First-principles data

Crystal, Symmetry, System, Functional, Density of states within about 0.4 eV of the Fermi level [states/eV per atom]
Pt4W, C2/m, "Ni_Pt, 1 out of 24", PBEsol, 0.846
Y2Pt3CuGe4, P-4m2, "neutral Cu-on-Y antisite, 30-atom cell", PBEsol, 0.440